Simulation summary

compound & space group & theory & Sommerfeld coefficient [mJ/(mol K²)] \\
\hline
CoBe$_{4}$Si & No. 216 & PBEsol with the coupling to phonons & 6.04 \\
Pb$_{3}$TaS$_{2}$ & No. 187 & PBEsol with the coupling to phonons & 16.96 \\
K$_{8}$Pb & No. 148 & PBEsol with the coupling to phonons & 15.45 \\